Na2SiTeO6 (R3, rhombohedral), V(Te)^{0}, pure-element reservoirs, 40-atom supercell; r²SCAN; defect formation enthalpy ΔHf: 12.2 eV
RbSiH3 (P21/m, monoclinic), V(H)^{0} (site 2 of 2), 30-site supercell; HISS; computed largest gap near EF: 1.399 eV; computed electronic gap between occupied and empty levels: 1.399 eV; total magnetic moment per cell: 1 Bohr magnetons; largest local spin magnetic moment μ_spin: 0.062 Bohr magnetons
FeAg3F7 (Cmmm); HSE (remark: not the ground state); enthalpy of formation: -1.7 eV/atom
Ni2B (I4/mcm, tetragonal), Te(B), sublattice concentration 1/8; MS-B86bl; N(E) within ~0.4 eV of EF: 0.598 states/eV per atom
Ba2PI (R-3m, rhombohedral); HSE; cell volume per atom: 41 A^3/atom
Ni5Ru4V4 (I4/m, tetragonal); PET-OMat-S (machine-learned potential); enthalpy of formation: -0.1 eV/atom
MoTiSe3Te (P3m1, trigonal); rVV10; N(E) within ~0.4 eV of EF: 0.422 states/eV per atom
AuSnSb (F-43m), neutral Au interstitial, 24-atom cell, from the pure elements; DFT-LDA (remark: doubtful: it includes the strain energy of another functional's geometry); defect formation enthalpy ΔHf: 0.4 eV
L12 Al3Ti, Pb(Ti), sublattice concentration 1/8; r²SCAN; N(E) within ~0.4 eV of EF: 0.523 states/eV per atom
Ni5Pd2Fe (Pbam, orthorhombic); HISS (remark: doubtful: the cells may be in different spin or electronic states, so their differences needn't come from the stated change); N(E) within ~0.4 eV of EF: 0.226 states/eV per atom; degree of spin polarisation around EF: -24.33 %
KRbC2 (Pnma, orthorhombic); PET-MAD-S 1.6 (machine-learned potential); wavenumber of the lowest-lying optical phonon at the Brillouin zone centre (negative if imaginary): 52.55 cm⁻¹
BiCuPd14 (Amm2, orthorhombic); r²SCAN; lattice constant a: 9.105 Å; lattice constant b: 5.631 Å; lattice parameter c: 9.538 Å
PtNb7 (R-3m, rhombohedral), Au(Pt), sublattice concentration 1/4; r²SCAN; energy of substitution: 1.3 eV
GaMoO4 (I41md, tetragonal); GGA-PBEsol; cell volume per atom: 11 A^3/atom
AlIn4P4Sb (Imm2, orthorhombic), (010) surface, 8.4 Å thick; HSE; E_vac − E_CBM: 3.8 eV
ZnBa3O4 (R-3c, rhombohedral), Zn(i)^{0}, pure-element reservoirs, 32-atom supercell; WC (remark: doubtful: it includes the strain energy of another functional's geometry); defect formation enthalpy ΔHf: 2.5 eV
chalcopyrite InCuSe2; AM05+U; computed largest gap near EF: 0.282 eV; computed electronic gap between occupied and empty levels: 0.282 eV [observed: band gap 1.04 eV (298 K)]
Hg2Ag2Pd3 (C2/c, monoclinic); r²SCAN; density: 12.90 g/cm^3; average nearest-neighbor distance: 2.825 Å; lattice constant a: 4.825 Å; lattice constant b: 21.22 Å; lattice parameter c: 4.835 Å; lattice parameter β (conventional cell): 103.2 deg
NiRh2ScB (P4/mmm, tetragonal), Rh(Sc)^{0}, pure-element reservoirs, 30-atom supercell; r2SCAN+rVV10 (remark: doubtful: it includes the strain energy of another functional's geometry); defect formation enthalpy ΔHf: 5.1 eV
BiMg5, (10-10)-cut slab, ~8 Å slab cut parallel to {11-20} of the hexagonal parent structure, with Al occupying the outermost Mg sites; HSE; electron work function: 3.7 eV
Ag4BaAs2 (P42/mnm, tetragonal); r²SCAN; cell volume per atom: 22 A^3/atom
Zn8Cu3Sr3 (Immm, orthorhombic); r²SCAN; N(E) within ~0.4 eV of EF: 0.426 states/eV per atom
CrGe2F6 (P-1, triclinic); r2SCAN+rVV10; enthalpy of formation: -2.4 eV/atom
NbTaN (P-3m1, trigonal); optB88-vdW; N(E) within ~0.4 eV of EF: 0.446 states/eV per atom
W4Nb3Ta (I4mm, tetragonal); WC; N(E) within ~0.4 eV of EF: 0.687 states/eV per atom
AlGaAsSb (R3m, rhombohedral), (11-20) surface, 6.3 Å thick; HSE03 (remark: doubtful: it includes the strain energy of another functional's geometry); surface energy per unit area: 0.6 J m-2
NiPdGe (P4/nmm, tetragonal), Cd(Ni), sublattice concentration 1/8; PET-OMat-S (machine-learned potential); energy of substitution: 2.2 eV
AlMn (Pm-3m, cubic), Ta(Al), sublattice concentration 1/16; PBEsol+DMFT; long-time d-shell moment in the paramagnet (maximum over sites): 2.608 Bohr magnetons; largest instantaneous d-electron local moment: 2.988 Bohr magnetons
NbTa2Ge2 (P4/mbm, tetragonal), (100) surface, 6.8 Å thick; r²SCAN; N(E) within ~0.2 eV of EF: 0.899 states/eV per atom
Ga2Ta3Zr (Fmm2, orthorhombic), Sn(Ta) (next to 4 Ga, 8 Ta and 3 Zr), sublattice concentration 1/18; GGA-PBEsol; energy of substitution: 0.9 eV
Pt2Se3Te (P21/m), sheet, 2 layers; rVV10; cleaving energy: 0.6 J m-2
Ti6C5, (110)-cut slab, ≈9 Å thick, Ti → Nb substitution at the outermost Ti sites; GGA-PBEsol; average nearest-neighbor distance: 2.030 Å; thickness between the outermost atoms: 7.792 Å; substituent–host nearest-neighbor distance in the film: 1.972 Å